## trigonal Mo2Se3Te [P3m1]
rev-vdW-DF2 results
electron effective mass m*: 0.56 m₀

## LaYO3 [P2/c]
r2SCAN results
electron effective mass m*: 1.67 m₀

## trigonal In5Ga3Se8 [P3m1]
rev-vdW-DF2 results
remark: doubtful: the gap is so narrow that the bands may be inverted
electron effective mass m*: 0.07 m₀

## KBa2BiO5 [Immm], -1% biaxial strain in the (010) plane
LDA results
electron effective mass m*: 0.63 m₀

## monoclinic In2Ga4TeS3Se2 [Cm], shear strain of +1.5% between the [010] and [001] directions
rev-vdW-DF2 results
electron effective mass m*: 0.21 m₀

## triclinic Mg3HgZn2S6 [P1], P1-type order, 50% pairs of dissimilar atoms
PBEsol results
electron effective mass m*: 0.21 m₀

## orthorhombic MoW3S8 [Imm2]
GFN1-xTB (tight binding) results
electron effective mass m*: 0.77 m₀

## SrSiCl6 [Fm-3m], on the lattice of BaSiCl6
PBEsol results
electron effective mass m*: 0.47 m₀

## triclinic C6H9N5Pd [P-1], under 4 GPa
HSE06+D3(BJ) results
remark: doubtful
electron effective mass m*: 4.31 m₀

## Mo2S2SeTe, isolated sheet, ε_biax = +2.4% in plane
PBEsol results
electron effective mass m*: 0.48 m₀

## hexagonal La2Te2HF [P-6m2]
BLYP results
electron effective mass m*: 0.63 m₀

## C5H12Cl2N2Pd [P212121], at 4.5 GPa
r2SCAN results
electron effective mass m*: 5.07 m₀

## triclinic C10H6F6N2O2 [P-1], under 2 GPa
r2SCAN+D3(BJ) results
electron effective mass m*: 1.90 m₀

## orthorhombic Ti3Pd3Ge2Si [Imm2]
PBEsol results
remark: doubtful
electron effective mass m*: 1.11 m₀

## CdGaSbSe [R3m]
r2SCAN results
electron effective mass m*: 0.05 m₀

## monoclinic MgCd2Te3 [Cc], uniaxial [010] strain of +1%
r2SCAN results
electron effective mass m*: 0.14 m₀

## monoclinic Sr3Ga2As4 [C2/c], under biaxial strain of +1.6% in the (100) plane
PBEsol results
electron effective mass m*: 0.31 m₀

## rhombohedral Na4AuI5 [R-3m]
PBEsol results
remark: doubtful
electron effective mass m*: 0.30 m₀

## tetragonal carbon ditelluride [P4_2/mnm]
TASK results
remark: doubtful
electron effective mass m*: 1.06 m₀

## rhombohedral LaZnPO [R-3m]
r2SCAN results
electron effective mass m*: 0.29 m₀

## hexagonal gallium(III) phosphide, under 6 GPa
SCAN+rVV10 results
remark: doubtful
electron effective mass m*: 0.31 m₀
observed: GaP (zincblende, F-43m) at ambient pressure: electron mass = 0.35 m_e

## triclinic C4H4Cl2 [P-1], under 6 GPa
vdW-DF-cx results
electron effective mass m*: 0.78 m₀

## trigonal Mo4SeTe7 [P3m1], under biaxial strain of -1.2% in the (0001) plane
LDA results
electron effective mass m*: 0.45 m₀

## monoclinic Pb4Zn4Se2Te3S3 [Pm], constrained to the Pb4Sn4Se2Te3S3 lattice
PBEsol results
remark: doubtful: a control may not isolate what it is meant to, or may not be quite as described
electron effective mass m*: 0.46 m₀

## orthorhombic MgLaAlO4 [Aem2]
SCAN results
electron effective mass m*: 0.47 m₀

## triclinic C12H12N2Te2 [P-1], under 8 GPa
r2SCAN+D3(BJ) results
electron effective mass m*: 0.65 m₀

## tetragonal Li2TlNbO4 [I-42m]
MS-PBEl results
electron effective mass m*: 0.60 m₀

## orthorhombic K2SI3Br3 [Fmm2], under biaxial strain of +2.4% in the (001) plane
r2SCAN+D3(BJ) results
electron effective mass m*: 0.32 m₀

## monoclinic Nb3VO10 [Pm]
HISS results
electron effective mass m*: 1.90 m₀

## CdI2-type tin(IV) selenide, under biaxial strain of +0.75% in the (10-10) plane
N12-SX results
electron effective mass m*: 0.38 m₀
observed: SnSe2 (P-3m1): electron mass = 0.4 m_e (single crystal, effective mass, n-type, uncertainty 0.2)

## ilmenite cadmium metastannate, uniaxial [1-100] strain of -2.4%
PBEsol results
electron effective mass m*: 0.17 m₀

## monoclinic CdBr3 [C2]
TASK results
remark: doubtful
electron effective mass m*: 3.27 m₀